formula & system & functional & remark & result \\
\hline
protonolysis reaction Al(CH₃O)(CH₃)Cl(g) + CH₃OH(g) → Al(CH₃O)₂Cl(g) + CH₄(g) & - & ωB97M-V//ωB97X-D3(BJ) & - & quantum tunnelling correction factor at 100 °C from the Eckart model for the highest transition state 1; quantum tunnelling correction factor at 200 °C from the Eckart model for the highest transition state 1; quantum tunnelling correction factor at 300 °C from the Eckart model for the highest transition state 1; quantum tunnelling correction factor at 400 °C from the Eckart model for the highest transition state 1 \\
reaction CuI(g) + Si₂Cl₆(g) → Cu(SiCl₃)(g) + SiCl₃I(g) & - & ωB97M-V//ωB97X-D3(BJ) & - & quantum tunnelling correction factor at 100 °C from the Eckart model for the highest transition state 1; quantum tunnelling correction factor at 200 °C from the Eckart model for the highest transition state 1; quantum tunnelling correction factor at 300 °C from the Eckart model for the highest transition state 1; quantum tunnelling correction factor at 400 °C from the Eckart model for the highest transition state 1 \\
protonolysis reaction TaBr₅(g) + PH₃(g) → Ta(PH₂)Br₄(g) + HBr(g) & - & ωB97M-V//ωB97X-D3(BJ) & - & quantum tunnelling correction factor at 100 °C from the Eckart model for the highest transition state 1.1; quantum tunnelling correction factor at 200 °C from the Eckart model for the highest transition state 1.1; quantum tunnelling correction factor at 300 °C from the Eckart model for the highest transition state 1; quantum tunnelling correction factor at 400 °C from the Eckart model for the highest transition state 1 \\
gas-phase ligand exchange CpRu(CO)2Et + GeH₄ → CpRu(CO)2H + GeH₃CH₂CH₃ & - & ωB97M-V//ωB97X-D3(BJ) & - & quantum tunnelling correction factor at 100 °C from the Eckart model for the highest transition state 1; quantum tunnelling correction factor at 200 °C from the Eckart model for the highest transition state 1; quantum tunnelling correction factor at 300 °C from the Eckart model for the highest transition state 1; quantum tunnelling correction factor at 400 °C from the Eckart model for the highest transition state 1 \\
the gas-phase ligand exchange SnH2Cl2 + SiH4 → SnH3Cl + SiH3Cl & - & ωB97M-V//ωB97X-D3(BJ) & - & quantum tunnelling correction factor at 100 °C from the Eckart model for the highest transition state 1.1; quantum tunnelling correction factor at 200 °C from the Eckart model for the highest transition state 1; quantum tunnelling correction factor at 300 °C from the Eckart model for the highest transition state 1; quantum tunnelling correction factor at 400 °C from the Eckart model for the highest transition state 1 \\
gas-phase oxidative addition TaHCp2 + CH3OH → TaH2(CH3O)Cp2 & - & ωB97M-V//ωB97X-D3(BJ) & - & κ_Eck at 100 °C for the highest TS along the path on the singlet PES 2; κ_Eck at 200 °C for the highest TS along the path on the singlet PES 1.6; κ_Eck at 300 °C for the highest TS along the path on the singlet PES 1.4; κ_Eck at 400 °C for the highest TS along the path on the singlet PES 1.3 \\
the gas-phase protolysis SiH(CH3)(OCH3)2 + CH3OH → SiH(OCH3)3 + CH4 & - & ωB97M-V//ωB97X-D3(BJ) & - & quantum tunnelling correction factor at 100 °C from the Eckart model for the highest transition state 3.5; quantum tunnelling correction factor at 200 °C from the Eckart model for the highest transition state 2; quantum tunnelling correction factor at 300 °C from the Eckart model for the highest transition state 1.6; quantum tunnelling correction factor at 400 °C from the Eckart model for the highest transition state 1.4 \\
the gas-phase abstraction Rh(MeCp)(chd) + Cl → Rh(cyclo[C(CH2)CHCHCHCH])(chd) + HCl & chd: 1,3-cyclohexadiene & ωB97M-V//ωB97X-D3(BJ) & - & quantum tunnelling correction factor at 100 °C from the Eckart model for the highest transition state 1; quantum tunnelling correction factor at 200 °C from the Eckart model for the highest transition state 1; quantum tunnelling correction factor at 300 °C from the Eckart model for the highest transition state 1; quantum tunnelling correction factor at 400 °C from the Eckart model for the highest transition state 1 \\
ligand exchange between RhCl₃ and SiH₃N(CH₃)₂ to give Rh(N(CH₃)₂)Cl₂ and SiH₃Cl in the gas phase & - & ωB97M-V//ωB97X-D3(BJ) & - & κ_Eck at 100 °C for the highest TS along the path on the singlet PES 1; κ_Eck at 200 °C for the highest TS along the path on the singlet PES 1; κ_Eck at 300 °C for the highest TS along the path on the singlet PES 1; κ_Eck at 400 °C for the highest TS along the path on the singlet PES 1 \\
abstraction reaction SiH₂I₂ + GeH₃ → SiH₂I + GeH₃I in the gas phase & - & ωB97M-V//ωB97X-D3(BJ) & - & quantum tunnelling correction factor at 100 °C from the Eckart model for the highest transition state 1; quantum tunnelling correction factor at 200 °C from the Eckart model for the highest transition state 1; quantum tunnelling correction factor at 300 °C from the Eckart model for the highest transition state 1; quantum tunnelling correction factor at 400 °C from the Eckart model for the highest transition state 1 \\
gas-phase protolysis Rh(EtCp)(cod) + N2H4 → Rh(NH2NH)(cod) + EtCpH & EtCpH: 1-ethylcyclopentadiene, cod: 1,5-cyclooctadiene & ωB97M-V//ωB97X-D3(BJ) & - & quantum tunnelling correction factor at 100 °C from the Eckart model for the highest transition state 1; quantum tunnelling correction factor at 200 °C from the Eckart model for the highest transition state 1; quantum tunnelling correction factor at 300 °C from the Eckart model for the highest transition state 1; quantum tunnelling correction factor at 400 °C from the Eckart model for the highest transition state 1 \\
the gas-phase reaction HfCp2Cl2 + cyclo[CH2SiH2CH2SiH2] → Hf(CH2SiH2CH2SiH2(cyclo[CHCHCHCHCH]))CpCl2 & second reactant: a molecular model of a carbosilane ring of two Si; surface modeled: a low-k organosilicate & ωB97M-V//ωB97X-D3(BJ) & another of the model's groups binds in the highest saddle, which may lie too low & quantum tunnelling correction factor at 100 °C from the Eckart model for the highest transition state 1; quantum tunnelling correction factor at 200 °C from the Eckart model for the highest transition state 1; quantum tunnelling correction factor at 300 °C from the Eckart model for the highest transition state 1; quantum tunnelling correction factor at 400 °C from the Eckart model for the highest transition state 1 \\
protonolysis reaction TaBr₂I₃(g) + HI(g) → TaBrI₄(g) + HBr(g) & - & ωB97M-V//ωB97X-D3(BJ) & - & quantum tunnelling correction factor at 100 °C from the Eckart model for the highest transition state 1.2; quantum tunnelling correction factor at 200 °C from the Eckart model for the highest transition state 1.1; quantum tunnelling correction factor at 300 °C from the Eckart model for the highest transition state 1.1; quantum tunnelling correction factor at 400 °C from the Eckart model for the highest transition state 1.1 \\
gas-phase ligand exchange via proton transfer MoBr₄ + HN(CH₃)₂ → Mo(N(CH₃)₂)Br₃ + HBr & - & ωB97M-V//ωB97X-D3(BJ) & - & quantum tunnelling correction factor at 100 °C from the Eckart model for the highest transition state 1.4; quantum tunnelling correction factor at 200 °C from the Eckart model for the highest transition state 1.2; quantum tunnelling correction factor at 300 °C from the Eckart model for the highest transition state 1.2; quantum tunnelling correction factor at 400 °C from the Eckart model for the highest transition state 1.1 \\
gas-phase ligand exchange Ru(acac)2(CO)2 + Al(CH3)3 → Ru(acac)(CH3)(CO)2 + Al(acac)(CH3)2 & acac: acetylacetonate & ωB97M-V//ωB97X-D3(BJ) (ωB97X-V for some structures) & - & quantum tunnelling correction factor at 100 °C from the Eckart model for the highest transition state 1; quantum tunnelling correction factor at 200 °C from the Eckart model for the highest transition state 1; quantum tunnelling correction factor at 300 °C from the Eckart model for the highest transition state 1; quantum tunnelling correction factor at 400 °C from the Eckart model for the highest transition state 1 \\
gas-phase reaction Hf(CH3O)3Cp + Si(OH)3(Si(OH)3) → Hf(Si(OH)3)(CH3O)2Cp + Si(OH)3(OCH3) & second reactant: a molecular model of an oxygen vacancy, which is an Si-Si bond; surface modeled: silica & ωB97M-V//ωB97X-D3(BJ) & another of the model's groups binds in the highest saddle, which may lie too low & quantum tunnelling correction factor at 100 °C from the Eckart model for the highest transition state 1; quantum tunnelling correction factor at 200 °C from the Eckart model for the highest transition state 1; quantum tunnelling correction factor at 300 °C from the Eckart model for the highest transition state 1; quantum tunnelling correction factor at 400 °C from the Eckart model for the highest transition state 1 \\